Simulation summary

Task: estimate the HSE06 on r2SCAN geometries result for a Zn atom (with a share of the trapped electrons; neighbours O at 1.93, 1.97 and 2.09 Å; nearest metal Ga at 2.51 Å; 1.72 Å from the defect) at an O vacancy (charge 0; the missing O was bonded to 1 In, 1 Ga and 1 Zn; nearest metals Ga at 1.5 Å, Zn at 1.7 Å, In at 2.3 Å, Zn at 3.0 Å and Zn at 3.2 Å) in amorphous InGaZnO₄ with a low mass density of 5.24 g cm⁻³ (remark: such values missed their lab check; a learned potential made the glass; the structure isn't a minimum in HSE06).
Answer: ⁶⁷Zn C_Q -16.0 MHz and electric field gradient asymmetry parameter 0.66